Computed values

Compound, Symmetry, Theory, Remark, net magnetization [μ_B/atom]
Ni2CoP, "Pnma, no. 62", r²SCAN+rVV10, -, 0.4
CuRhRaH6, "P21/c, no. 14", r²SCAN, -, 0.0
Gd3Sc5O12, Ia-3d, r²SCAN, the magnetic order is undecided, 0.0
TiGe3N5, "P63/mmc, no. 194", r²SCAN, -, 0.0